Computed values

Formula, Case, Theory, Remark, Result
(-111)-oriented monoclinic HfO2 after surface hydroxylation (2.3 × 10¹⁴ terminal and 2.3 × 10¹⁴ bridging OH groups/cm²), "C atom (bonded to 3 H and N) of intact adsorbed MeNH2, coverage 0.76 per nm²", r²SCAN on r²SCAN+rVV10 geometries, -, "Bader atomic charge q(C) in the electronic ground state 0.36 e; atoms-in-molecules (AIM) charge on C with the core vacancy present and its charge counted -0.78 e; screening electrons gained by the adsorbate with the core hole (Bader count, which overstates charge transfer) 0.13"
clean Mo(110), "C atom (bonded to 3 H and C; one of 6 alike) of intact adsorbed SiH2(NHtBu)2, coverage 0.65 per nm²", r²SCAN on r²SCAN+rVV10 geometries, "at best metastable, as a reacted form is lower", "Bader atomic charge q(C) in the electronic ground state 0.02 e; atoms-in-molecules (AIM) charge on C with the core vacancy present and its charge counted -1.12 e; screening electrons gained by the adsorbate with the core hole (Bader count, which overstates charge transfer) 0.48; range (max − min) of C 1s shifts over like atoms in the initial-state approximation 0.22 eV"